Simulation summary

With DFT-HSE06, we obtain for Li<sub>3</sub>InAl<sub>2</sub>S<sub>6</sub> in I-4, #82 a calculated minimum direct band gap of 4.261 eV.

Calculations on Ba<sub>2</sub>SeH<sub>2</sub> in P-3m1, #164 with PBE0-1/3 yield a calculated minimum direct band gap of 4.582 eV.